Calculated properties

| compound | case | method | remark | defect transition level (+2/+1) above EV of Al0.5Ga0.5N [eV] | thermodynamic transition level (+2/+1), energy below the conduction band edge of Al0.5Ga0.5N [eV] |
|---|---|---|---|---|---|
| N vacancy near the interface of pseudomorphic Al0.5Ga0.5N on GaN(0001) | 3.5 Å into the Al0.5Ga0.5N from interface 1, the Ga face, (0001), of GaN against Al0.5Ga0.5N, at a site bonded to 2 Al + 2 Ga | DFT-HSE06 | one site in one model; a metastable level; this method missed its lab check | 0.82 | 3.33 |